optB88-vdW//rev-vdW-DF2 run on atomic O on the (0001) facet of Ru precovered with 1.9 N,N′-dimethylacetamidinate ligands per square nanometre, 1.59 nm² cell, Me-amd: N,N'-dimethylacetamidinate (remark: the same calculation in rev-vdW-DF2 missed its lab check on clean surfaces; the clean surface's cell may differ in width) finished: adsorption energy penalty vs. the clean surface (positive = weaker binding) = -0.01 eV
r2SCAN+rVV10//rev-vdW-DF2 run on MoO₂(C5H7O2)2 on the Mo(321) surface precovered with 7.8 O per nm², 1.67 nm² cell, acac: acetylacetonate (remark: the same calculation in rev-vdW-DF2 missed its lab check on clean surfaces; an adsorbed state may be short-lived; it binds differently on the clean surface) finished: adsorption energy penalty vs. the clean surface (positive = weaker binding) = 3.66 eV
r2SCAN+rVV10//rev-vdW-DF2 run on H₂* on Rh(111) bearing 2.5 pre-adsorbed N,N′-dimethylacetamidinate (Me-amd) ligands per nm², 1.57 nm² cell, Me-amd: N,N'-dimethylacetamidinate (remark: the same calculation in rev-vdW-DF2 missed its lab check on clean surfaces; it may split as it lands; the slab's lower magnetic state isn't used; the clean surface's cell may differ in width) finished: adsorption energy penalty vs. the clean surface (positive = weaker binding) = 0.12 eV
rev-vdW-DF2 run on Co(acac)3 adsorbed on Si-terminated CoSi2(111) precovered with 16.1 Si per nm², 1.49 nm² cell, acac: acetylacetonate (remark: this method missed its lab check on clean surfaces; it binds differently on the clean surface) finished: adsorption energy penalty vs. the clean surface (positive = weaker binding) = -0.74 eV
rev-vdW-DF2 run on atomic Al adsorbed on Al-terminated θ-CuAl2(001) precovered with 8.2 F per nm², periodic surface cell of 1.83 square nanometres (remark: this method missed its lab check on clean surfaces; the surface itself rearranges; may include a further rebuilding of the surface; the clean surface's cell may differ in width) finished: adsorption energy penalty vs. the clean surface (positive = weaker binding) = 0.41 eV
RPBE//rev-vdW-DF2 run on Ni(iPr-amd)2 adsorbed on Ni/Si-terminated NiSi(111) precovered with 3.9 I per nm², 1.54 nm² cell, iPr-amd: N,N'-diisopropylacetamidinate (remark: the same calculation in rev-vdW-DF2 missed its lab check on clean surfaces; the clean surface was searched harder than the layer; it binds differently on the clean surface) finished: adsorption energy penalty vs. the clean surface (positive = weaker binding) = 0.63 eV
optB88-vdW//rev-vdW-DF2 run on atomic H adsorbed on Co/Si-terminated CoSi(100) precovered with 0.6 iPr-dad per nm², 1.56 nm² cell, iPr-dad: 1,4-diisopropyl-1,4-diazabutadiene (remark: the same calculation in rev-vdW-DF2 missed its lab check on clean surfaces; the clean surface's cell may differ in width) finished: adsorption energy penalty vs. the clean surface (positive = weaker binding) = -0.17 eV
optB88-vdW//rev-vdW-DF2 run on adsorbed atomic N on Si-terminated NbSi₂(101̄2) precovered with 3.9 × 10¹⁴ Cl atoms/cm², periodic surface cell of 1.53 square nanometres (remark: the same calculation in rev-vdW-DF2 missed its lab check on clean surfaces; the surface itself rearranges) finished: adsorption energy penalty vs. the clean surface (positive = weaker binding) = -0.09 eV